At the r2SCAN+D3(BJ)-ATM level, BaGa2SeSTe2 in Ama2 (remark: doubtful: it includes the strain energy of another functional's geometry) shows an energy of mixing from BaGa2Se2Te2 and BaGa2S2Te2 in the Cccm structure of 0.908 meV/atom. At the PBE0 level, monoclinic ordered BaGa2Se0.5S1.5Te2 in #6 (remark: doubtful: it includes the strain energy of another functional's geometry) shows an energy of mixing from BaGa2Se2Te2 and BaGa2S2Te2 in the Cccm structure of -0.009 meV/atom.